Calculated properties

| Crystal | Symmetry | Theory | Remark | Result |
|---|---|---|---|---|
| Al<sub>4</sub>P<sub>2</sub>AsSb | P3m1, No. 156 | DFT-PBEsol | without LO-TO splitting | top zone-centre optical mode 425 cm-1 |
| PbAgSeF | P4/nmm, No. 129 | HISS | - | calculated minimum vertical band gap 2.740 eV |
| AlAuS<sub>2</sub> | I-42d, No. 122 | DFT (r2SCAN) | - | calculated bandgap energy 1.28 eV |
| Sn4SSe2Te | R3m | DFT-PBEsol | - | volume 26.7 A^3/atom |